First-principles data

NbGeC2 (P3m1); DFT-r2SCAN; lattice constant a: 3.303 Å; lattice constant c: 22.27 Å
Ta2MoN3 (P-6m2), carbon substitutional on nitrogen (next to 6 Ta), 1 in 12; PET-OMAD-S (machine-learned potential); substitution energy: 1.47 eV
Ba2LaRuS5O (I4mm); DFT-HSE06 (remark: not the ground state); net moment: 0.30 μB per atom
Ca3Zr3Te3S2O16 (P1), close pair; DD-r²SCANH; theoretical widest gap near the Fermi level: 3.131 eV; theoretical gap between filled and empty levels: 3.131 eV
TiPd2 (I4/mmm), lithium substitutional on palladium, 1 in 18; DFT-r2SCAN; substitution energy: 0.44 eV
Na2CS3 (C2/c), neutral carbon vacancy defect, 36-atom cell; DFT-r2SCAN; theoretical widest gap near the Fermi level: 1.300 eV; theoretical gap between filled and empty levels: 1.300 eV
ordered V3Sn0.5Ge0.5 (Pm-3); r²SCAN+SOC; density of states within about 0.4 eV of the Fermi level: 1.249 states/eV per atom
GeSiO4 (P21/c); WC; hole mass (harmonic mean over directions): 1.253 m_e
Cr2CoGaO6 (R3), nickel substitutional on cobalt, 25% Ni; WC; theoretical widest gap near the Fermi level: 0.497 eV; theoretical gap between filled and empty levels: 0.000 eV
GaAlBP3 (P1); DFT-PBEsol; bulk modulus: 104 GPa
(010) ordered PbS0.4Se0.2Te0.4 surface (Imm2), 6.2 Å film; DFT (LDA); ionization potential: 4.66 eV
(100) La4Sn2O surface (I4/mmm), 12.1 Å film; DFT-r2SCAN; theoretical band gap: 0.00 eV
CsRb2Au3As2 (R-3m), zinc substitutional on gold, 1 in 12; DFT-r2SCAN (remark: doubtful); substitution energy: 0.88 eV
CoPtNiAl3 (P4/mmm), palladium substitutional on nickel, 1 in 8; MS1 (remark: doubtful: it includes the strain energy of another functional's geometry); substitution energy: -0.40 eV
La2Pd6Zn (P-3m1), neutral lanthanum vacancy defect, 27-atom cell; DFT-PBEsol; density of states within about 0.4 eV of the Fermi level: 0.427 states/eV per atom
CaYZn4 (Immm); PET-OMat-S (machine-learned potential) (remark: without LO-TO splitting); top optical phonon: 201 cm⁻¹